Computed values

SrIr4Ga2Ge4, (001) film, about 9 Å thick (on the ordered crystal's own axes), with Pb for the outermost Ge | optB88-vdW | calculated band-gap energy 0.00 eV
AgEuFSe, (101) slab, thickness t ≈ 11 Å | hybrid DFT (HSE06) (remark: doubtful) | electron affinity 3.68 eV